First-principles data

| crystal | space group | method | shear modulus [GPa] | Young's modulus [GPa] |
|---|---|---|---|---|
| PmCd2Sn | P4/mmm | r2SCAN meta-GGA | 38 | 95 |
| LaPtAl4 | Cmcm, #63 | r2SCAN+rVV10 | 60 | 148 |
| ordered ScIn0.75Al0.25 | Im-3m, #229 | r2SCAN meta-GGA | 26 | 70 |
| ordered TiGe0.25Si1.75 | P-1, #2 | r2SCAN meta-GGA | 111 | 259 |
| Zn17CrW18N36 | C2/m, #12 | r2SCAN meta-GGA | 92 | 249 |
| Ti4Sb2O11 | C2/c, #15 | r2SCAN meta-GGA | 65 | 164 |
| TiGe2O6 | C2/c, #15 | r2SCAN meta-GGA | 54 | 137 |
| Bi2Sb2Te3Se3 | R3m | r2SCAN+rVV10 | 20 | 50 |